{"compound": "aqueous Ge(OH)2F-SiH3 + HF2⁻ reaction (Ge–Si cleavage, SiGe cluster model)", "system": "3 further explicit waters, etchant at 1 mol/L, associative path", "method": "LC-ωPBE-D3(BJ)/SMD//B3LYP-D4", "remark": "this method missed its lab check", "free energy of the third intermediate, with the bond cleaved and a new group attached to the centre, with respect to the isolated reactants at 25 °C [kJ mol⁻¹]": 154.0, "Gibbs energy ΔG of the 2-fold H-transfer transition state TS4 referenced to the separate reactants at 25 °C [kJ mol⁻¹]": 155.1, "ΔG of the product complex vs. separated reactants (25 °C) [kJ mol⁻¹]": -17.9}
{"compound": "breaking of the Si-N bond by H2F3⁻(aq) in SiN_x modeled as the cluster SiF3-N(SiH3)2", "system": "3 further explicit waters, etchant at 1 mol/L, associative path", "method": "LC-ωPBE-D3(BJ)/SMD//B3LYP-D4", "remark": "this method missed its lab check", "Gibbs energy ΔG at 25 °C of the third intermediate (an adduct) referenced to infinitely separated reactants [kJ mol⁻¹]": -58.1, "ΔG of the product complex vs. separated reactants (25 °C) [kJ mol⁻¹]": -62.1}
{"compound": "aqueous cleavage of the Si-O bond of SiH-O at a corner of the cage Si4O6, whose other corners bear H (a cluster model of hydrogen silsesquioxane) by water (helped by H3PO4)", "system": "3 further explicit waters, etchant at 1 mol/L, associative path", "method": "PBE0-D3(BJ)/SMD//B3LYP-D4", "remark": "this method missed its lab check", "Gibbs energy ΔG at 25 °C of the third intermediate (an adduct) referenced to infinitely separated reactants [kJ mol⁻¹]": 36.2, "Gibbs energy of the fourth transition state relative to the separated reactants (Si-O breaks and 3 H transfers, 25 °C) [kJ/mol]": 45.8, "ΔG of the product complex vs. separated reactants (25 °C) [kJ mol⁻¹]": -63.4}
{"compound": "aqueous Si(GeH3)(OH)2-GeH3 + H2F3⁻ reaction (Si–Ge cleavage, SiGe cluster model)", "system": "3 further explicit waters, etchant at 1 mol/L, associative path", "method": "r2SCAN-D4/SMD//B3LYP-D4", "remark": "this method missed its lab check", "free energy of the third intermediate, with the bond cleaved and a new group attached to the centre, with respect to the isolated reactants at 25 °C [kJ mol⁻¹]": 10.2, "Gibbs energy ΔG of the 5-fold H-transfer transition state TS4 referenced to the separate reactants at 25 °C [kJ mol⁻¹]": 7.6, "ΔG of the product complex vs. separated reactants (25 °C) [kJ mol⁻¹]": -98.0}
{"compound": "aqueous Si-O scission with the HF/H3O⁺ pair as the etchant (Si(OH)3-OSi(OH)3 cluster for SiO2)", "system": "3 further explicit waters, etchant at 1 mol/L, its parts already together, associative path", "method": "PBE0-D3(BJ)/SMD//B3LYP-D4", "remark": "this method missed its lab check", "Gibbs energy ΔG at 25 °C of the third intermediate (an adduct) referenced to infinitely separated reactants [kJ mol⁻¹]": 40.1, "ΔG of the product complex vs. separated reactants (25 °C) [kJ mol⁻¹]": 6.0}
{"compound": "breaking of the Si–O linkage by HF in water for phosphosilicate glass modeled as the SiF3-OPO(OH)2 cluster", "system": "3 further explicit waters, etchant at 1 mol/L, associative path", "method": "LC-ωPBE-D3(BJ)/SMD//B3LYP-D4", "remark": "this method missed its lab check", "Gibbs energy ΔG at 25 °C of the third intermediate (an adduct) referenced to infinitely separated reactants [kJ mol⁻¹]": -25.1, "G_rel of TS4 (Si-O scission, H transfer, T = 25 °C, isolated reactants as zero) [kJ mol⁻¹]": -26.4, "ΔG of the product complex vs. separated reactants (25 °C) [kJ mol⁻¹]": -31.8}
{"compound": "aqueous Si(OH)3-OSiH3 + H2F3⁻ reaction (Si–O cleavage, SiO2 cluster model)", "system": "3 further explicit waters, etchant at 1 mol/L, associative path", "method": "PBE0-D3(BJ)/SMD//B3LYP-D4", "remark": "this method missed its lab check", "Gibbs energy ΔG at 25 °C of the third intermediate (an adduct) referenced to infinitely separated reactants [kJ mol⁻¹]": 42.7, "ΔG of the product complex vs. separated reactants (25 °C) [kJ mol⁻¹]": 5.2}
{"compound": "the aqueous oxidation of the Ge-Si bond of Ge(SiH3)(OH)2-SiH3 (a cluster model of SiGe) by HO2⁻", "system": "2 further explicit waters, etchant at 1 mol/L, multistep oxidation", "method": "PBE0-D3(BJ)/SMD//B3LYP-D4", "remark": "this method missed its lab check", "Gibbs energy of the third intermediate relative to the separated reactants (with the bond broken and nothing in its place, 25 °C) [kJ/mol]": -0.5, "Gibbs energy of the fourth transition state relative to the separated reactants (Ge-O forms and O-O breaks, 25 °C) [kJ/mol]": 27.3, "ΔG of the product complex vs. separated reactants (25 °C) [kJ mol⁻¹]": -442.3}